Q: What does rev-vdW-DF2 give for one tungsten atom incorporated in delta-phase Ni2Si at the silicon lattice site 3.1 Å below the (100) surface terminated by nickel (unit cell with b < a < c)?
A: The W height above the topmost atoms of the clean surface is -2.96 angstrom, the W offset from the lattice site is 0.12 angstrom, the r(W–nearest Ni) is 2.39 angstrom, the AIM atomic charge q_W is 0.74 e and the Δr_max (host atoms) is 0.13 angstrom.

Q: What does rev-vdW-DF2 give for W-substituted tetragonal MoSi2(112) (Si-terminated, one Si → W, site depth 2.5 Å)?
A: The W height above the topmost atoms of the clean surface is -2.35 angstrom, the W offset from the lattice site is 0.26 angstrom, the r(W–nearest Mo) is 2.57 angstrom, the r(W–nearest Si) is 2.58 angstrom, the AIM atomic charge q_W is 0.28 e and the Δr_max (host atoms) is 0.71 angstrom.